DFT results

Y on Zr's site next to Y on Zr's site in monoclinic ZrO2 [P21/c] (charge -1, spin 1/2, about C1 symmetry, nucleus: O with 1 Zr at 2.12 Å and 2 Y at 2.27 to 2.34 Å, with the most spin) was studied in r2SCAN on HSE06 geometries (remark: this charge is never the stable one), where its quadrupole coupling eQVzz/h of ¹⁷O equals -13.4 MHz and its net spin on the atom (in its Voronoi cell) equals 0.733 electrons.
The Al-F pair (Al_Hf–F_O) in HfZrO4 [Pc] (polar orthorhombic phase, Hf and Zr in alternate (001) planes, charge +1, spin 1/2, on the O site with 2 Hf and 1 Zr at a mean 2.11 Å, about C1 symmetry, nucleus: O with 1 Al at 1.88 Å and 2 Zr at 2.05 to 2.22 Å, 2.65 Å from the atom with the most spin) was studied in PBEsol on HSE06 geometries (remark: a lower, rearranged state exists; the sign means little, as η is near 1), where its quadrupole coupling eQVzz/h of ¹⁷O equals 1.93 MHz.
The Hf-O pair (Hf_In–O_i) in bixbyite In2O3 [Ia-3] (charge 0, spin 1/2, on the In site with 6 O at a mean 2.19 Å, about C1 symmetry, nucleus: O with 1 Hf at 2.01 Å, 1 O at 2.09 Å and 1 In at 2.10 Å, part of the defect and with the most spin) was studied in r2SCAN on HSE06 geometries (remark: this charge is never the stable one), where its quadrupole coupling eQVzz/h of ¹⁷O equals -8.90 MHz and its net spin on the atom (in its Voronoi cell) equals 0.547 electrons.
Mg on Hf's site next to a vacancy of O in HfO2 [Pca21] (charge -1, spin 1/2, on the O site with 3 Hf at a mean 2.10 Å, about C1 symmetry, nucleus: O with 2 Hf at 2.00 to 2.08 Å and 1 Mg at 2.12 Å, 3.18 Å from the atom with the most spin) was studied in HSE06 hybrid DFT (remark: the electron may be partly the host's own; the sign means little, as η is near 1), where its quadrupole coupling eQVzz/h of ¹⁷O equals 1.01 MHz and its field-gradient asymmetry η equals 0.91.
The F-F pair (F_O–F_O) in MgO [Fm-3m] (charge +1, spin 1/2, about D2h symmetry, nucleus: O with 6 Mg at 2.02 to 2.14 Å, 2.02 Å from the atom with the most spin, mean of 4 alike) was studied in r2SCAN on HSE06 geometries (remark: this charge is never the stable one; the sign means little, as η is near 1), where its quadrupole coupling eQVzz/h of ¹⁷O equals -0.28 MHz.
Within r2SCAN on HSE06 geometries, Al on Si's site next to a vacancy of O in ZrSiO4 [I41/amd] (charge 0, spin 1/2, about Cs symmetry, nucleus: O with 1 Si at 1.63 Å and 2 Zr at 2.07 to 2.28 Å, 5.51 Å from the atom with the most spin) is found to have a quadrupole coupling eQVzz/h of ¹⁷O of -2.81 MHz and a net spin on the atom (in its Voronoi cell) of 0.006 electrons.
Zn replacing La (Zn_La) in A-type La2O3 (charge +2, spin 3/2, about C3v symmetry, nucleus: O with 1 Zn at 2.00 Å and 3 La at 2.43 to 2.61 Å, 3.13 Å from the atom with the most spin, mean of 3 alike) was studied in r2SCAN on HSE06 geometries (remark: a lower, rearranged state exists; the ground state is unsure), where its quadrupole coupling eQVzz/h of ¹⁷O equals -2.62 MHz and its net spin on the atom (in its Voronoi cell) equals 0.090 electrons.
Within r2SCAN on HSE06 geometries, the Mg-H pair (Mg_Al–H_i) in θ-Al2O3 [C2/m] (charge +1, spin 1/2, on the Al site with 6 O at a mean 1.93 Å, about C1 symmetry, nucleus: O with 3 Al at 1.76 to 1.90 Å, 2.94 Å from the atom with the most spin) (remark: HSE06, which gave the structure, may spread the hole too far) is found to have a quadrupole coupling eQVzz/h of ¹⁷O of 1.83 MHz and a net spin on the atom (in its Voronoi cell) of 0.062 electrons.
Zn replacing Ti (Zn_Ti) in tetragonal SrTiO3 (charge -1, spin 1/2, about C1 symmetry, nucleus: O with 2 Ti at 1.89 to 2.08 Å and 3 Sr at 2.70 to 2.79 Å, 5.1 Å from the atom with the most spin) was studied in PBEsol on HSE06 geometries (remark: this charge is never the stable one; some of the distortion may be the host's own; the sign means little, as η is near 1), where its quadrupole coupling eQVzz/h of ¹⁷O equals 1.05 MHz.
Within r2SCAN on HSE06 geometries, Tc replacing Ti (Tc_Ti) in rutile (TiO2) (charge 0, spin 3/2, about D2h symmetry, nucleus: O with 2 Ti at 1.95 Å and 1 Tc at 2.00 Å, 2.0 Å from the atom with the most spin, mean of 2 alike) is found to have a quadrupole coupling eQVzz/h of ¹⁷O of -2.66 MHz and a net spin on the atom (in its Voronoi cell) of 0.066 electrons.
Within r2SCAN on HSE06 geometries, Au replacing Ga (Au_Ga) in β-Ga2O3 [C2/m] (charge +1, spin 1/2, on the Ga site with 6 O at a mean 2.00 Å, about C1 symmetry, nucleus: O with 3 Ga at 1.92 to 2.15 Å and 1 Au at 2.03 Å, 2.03 Å from the atom with the most spin) is found to have a quadrupole coupling eQVzz/h of ¹⁷O of -5.70 MHz and a net spin on the atom (in its Voronoi cell) of 0.028 electrons.
The Al-Si pair (Al_Ge–Si_Ge) in hexagonal GeO2 (charge +1, spin 1, about C1 symmetry, nucleus: O with 1 Si at 1.70 Å and 1 Al at 1.82 Å, 2.87 Å from the atom with the most spin) was studied in r2SCAN on HSE06 geometries, where its quadrupole coupling eQVzz/h of ¹⁷O equals -9.52 MHz and its net spin on the atom (in its Voronoi cell) equals 0.627 electrons.
Within r2SCAN on HSE06 geometries, Tc replacing Si (Tc_Si) in low quartz (SiO2) (charge +1, spin 1, about C2 symmetry, nucleus: O with 1 Si at 1.66 Å and 1 Tc at 1.80 Å, 1.8 Å from the atom with the most spin, mean of 2 alike) is found to have a quadrupole coupling eQVzz/h of ¹⁷O of -4.86 MHz and a net spin on the atom (in its Voronoi cell) of 0.137 electrons.
Within r2SCAN on HSE06 geometries, the N-vacancy pair (N_O–V_Y) in bixbyite Y2O3 (charge +1, spin 1/2, on the Y site with 6 O at a mean 2.28 Å, about C1 symmetry, nucleus: O with 4 Y at 2.23 to 2.33 Å, 3.14 Å from the atom with the most spin) is found to have a quadrupole coupling eQVzz/h of ¹⁷O of -0.70 MHz and a net spin on the atom (in its Voronoi cell) of 0.007 electrons.
The Ag-N pair (Ag_Zn–N_O) in wurtzite ZnO [P6_3mc] (charge +2, spin 1, about Cs symmetry, nucleus: O with 4 Zn at 1.91 to 2.06 Å, 4.68 Å from the atom with the most spin) was studied in DD-PBE0 on HSE06 geometries (remark: the sign means little, as η is near 1), where its quadrupole coupling eQVzz/h of ¹⁷O equals 1.32 MHz.
Within PBEsol on HSE06 geometries, a vacancy of O next to a vacancy of O in InGaZnO4 [P2/m] (Ga and Zn ordered in rows, charge +1, spin 1/2, on the O site with 3 In and 1 Zn at a mean 2.12 Å and the O site with 3 In and 1 Zn at a mean 2.12 Å, about C2h symmetry, nucleus: O with 1 Zn at 1.98 Å and 3 In at 2.15 to 2.17 Å, 3.91 Å from the atom with the most spin, mean of 4 alike) (remark: this charge is never the stable one; the sign means little, as η is near 1) is found to have a quadrupole coupling eQVzz/h of ¹⁷O of 1.01 MHz.
The Al-Ti pair (Al_Si–Ti_Hf) in HfSiO4 [I4_1/amd] (charge 0, spin 1/2, about Cs symmetry, nucleus: O with 1 Si at 1.63 Å and 2 Hf at 2.11 to 2.29 Å, 2.85 Å from the atom with the most spin, mean of 2 alike) was studied in HSE06 hybrid DFT (remark: the sign means little, as η is near 1), where its quadrupole coupling eQVzz/h of ¹⁷O equals 2.92 MHz and its field-gradient asymmetry η equals 0.92.
Within r2SCAN on HSE06 geometries, the C-O pair (C_B–O_N) in cubic BN (charge +1, spin 1/2, about C3v symmetry, nucleus: O with 3 B at 1.53 Å, part of the defect, 2.16 Å from the atom with the most spin) is found to have a quadrupole coupling eQVzz/h of ¹⁷O of 7.46 MHz and a net spin on the atom (in its Voronoi cell) of 0.080 electrons.